Simulation summary

We ran HISS on BeCd3SeTe3 (Cm, #8) and found that its theoretical minimum direct band gap is 1.967 eV. When Mn2PtPdNi2 (P4/mmm) is calculated with r2SCAN+SOC, the density of states within about 0.2 eV of the Fermi energy is 0.591 states/eV per atom, the max. atomic spin moment ms is 3.935 μ_B and the magnitude of the largest atomic orbital magnetic moment is 0.061 μ_B.